First-principles data

Q: What does DD-RSH-CAM give for Ar at an interstitial site in orthorhombic yttrium fluoride (remark: this charge state isn't settled)?
A: The nearest-neighbour Ar–F distance, charge state +2 is 2.62 Å, the nearest-neighbour Ar–F distance, charge state 0 is 2.62 Å, the nearest-neighbour Ar–F distance, charge state -2 is 2.62 Å and the nearest-neighbour Ar–F distance, charge state -4 is 2.63 Å.